Simulation summary

transition-state theory on rev-vdW-DF2//r2SCAN+rVV10 gives the reaction MoOF4 → MoF4* + O* on bare W(110) (1.13 nm² cell, gas at 10 Pa) (remark: this method missed its lab check on sticking probabilities; a higher saddle may lie on the way; a structure isn't fully relaxed; the adsorbed molecule has a nearly broken bond) a log10(r_net / s⁻¹) per site at 150 °C, competing reactions neglected of 4.3, a log10(r_net / s⁻¹) per site at 250 °C, competing reactions neglected of 4.2, a log10(r_net / s⁻¹) per site at 350 °C, competing reactions neglected of 4.2 and a log10(r_net / s⁻¹) per site at 450 °C, competing reactions neglected of 4.1.
rev-vdW-DF2 predicts that the band of the umbrella of CH3 bonded to N (2 modes per cell) at the reacting site after the step O-H* + SiMe2(NMe2)2 → O-SiMe2(NMe2)* + HNMe2 on hydroxylated m-HfO2(-111) with 2.3 terminal and 2.3 bridging OH groups per nm² (computational cell 1.3 nm² in area) (remark: not checked against measurements; the product may have lower forms) has an absolute IR intensity A per cell (E-field perpendicular to the surface) of 0.3 km/mol.
DFT-r2SCAN gives an O atom (bonded to 2 In, 1 Ga and 1 Zn; 3.31 Å from the defect) at an O vacancy (charge 0; the missing O was bonded to 1 In and 3 Zn; nearest metals In at 1.5 Å, Zn at 1.5 Å, Zn at 2.4 Å, Zn at 2.9 Å and In at 3.5 Å) in a-InGaZnO (In:Ga:Zn = 5:1:6) (remark: such values missed their lab check; a learned potential made the glass; it may ionize in a larger cell) a ¹⁷O quadrupole coupling C_Q (eQV_zz/h) of -1.39 MHz and an EFG asymmetry parameter η of 0.20.
HSE06 on r2SCAN geometries gives an O atom (bonded to 1 In, 1 Ga and 1 Zn at 1.83 to 2.09 Å) in low-density amorphous InGaZnO4 (4.75 g/cm³) (defect-free, melt-quenched sample 3) (remark: such values missed their lab check; a learned potential made the glass) a ¹⁷O quadrupole coupling C_Q (eQV_zz/h) of 4.57 MHz.
r2SCAN+rVV10 predicts that the reaction O-HfBr3* + H2O → O-HfBr2(OH)* + HBr (co-reactant's ligand exchange; following O-H* + HfBr4 → O-HfBr3* + HBr; the grafted Hf is bonded to one O and one OH of the surface) on OH-terminated α-cristobalite SiO2(101), 4.9 single SiOH/nm² (slab model with a 1.63 nm² lateral cell) (remark: this method missed its lab check on barriers) has an activation energy from the adsorbed state of 1.06 eV, a transition-state energy relative to the separated reactants of 0.03 eV, an energy barrier of the reverse surface reaction, from adsorbed products of 0.04 eV and an energetic span of the reaction path, desorption included (largest rise from any state to a later one) of 1.29 eV.
ωB97X-D3(BJ) gives gaseous ZrCl3 (name: zirconium trichloride) a Zr partial atomic charge (Hirshfeld) of 0.58 e, a charge on each chlorine atom by Hirshfeld partitioning of -0.19 e, a Hirshfeld spin on Zr of 0.96 and a spin population (Hirshfeld) of each chlorine atom of 0.01.
scalar-relativistic r2SCAN predicts that a homonuclear pair of neutral argon atoms in isolation (lowest-lying electronic state obtained) has a highest occupied one-electron energy level at an internuclear separation of 2.8 Å of -9.75 eV, a highest occupied one-electron energy level at an internuclear separation of 3 Å of -10.05 eV and a highest occupied one-electron energy level at an internuclear separation of 3.25 Å of -10.29 eV.
HSE06 (partly with r2SCAN force constants) + T-matrix and Boltzmann transport predicts that B_i in GaAs (charge state +1, free-carrier scattering neglected, defect concentration 1 × 10²⁰ cm⁻³) (remark: the same calculation in r2SCAN missed its lab check on dopants that give free carriers; the defect's scattering is probably a little low; from a small supercell, whose images affect the defect strongly) has a lattice thermal conductivity κL at 200 K of 32.6 W/mK, a lattice thermal conductivity κL at 400 K of 18.9 W/mK and a lattice thermal conductivity κL at 600 K of 13.6 W/mK.
RPBE//rev-vdW-DF2 predicts that the reaction RhCl* + H* → Rh* + HCl* on Si-terminated MnP-type RhSi(011) (axes b < a < c) has a reaction barrier referenced to the separately adsorbed reactants of 1.24 eV.
DFT-r2SCAN gives an O atom (bonded to 3 In and 1 Zn at 2.05 to 2.17 Å) in amorphous InZnO_x (In/Zn = 1/1) (defect-free, melt-quenched sample 3) (remark: such values missed their lab check; a learned potential made the glass) a ¹⁷O quadrupole coupling C_Q (eQV_zz/h) of 2.46 MHz and an EFG asymmetry parameter η of 0.62.
RPBE gives Cu_3/NH-TiN(111) (full NH layer on the next N sites) (no reaction with the surface) (remark: the same calculation in r2SCAN+rVV10 missed its lab check; a lower flat form between the capping groups may have been missed; an idealized termination) an energy of the heaped or upright form less the flat-lying form of -0.94 eV.
r2SCAN ΔSCF on HSE06 geometries predicts that an O atom (bonded to 2 Al at 1.70 to 1.77 Å with an angle of 133°; 2.2 Å from the defect's centre; 2.2 Å into the amorphous Al2O3 from the interface) at an O vacancy (charge 0; 0.4 Å into the amorphous Al2O3 from the interface) in a stack of amorphous Al2O3 on amorphous InGaZnO4 (remark: atoms' shifts narrowly missed their lab check; one small model of the interface; includes a wider rearrangement of the stack; not converged with the cell's size) has an EB(O 1s, with defect) − EB(O 1s, same atom without defect) of -0.81 eV.